Sr3Nb6O11 [No. 164] by HSE06 hybrid DFT → calculated direct gap E_g^dir 1.77 eV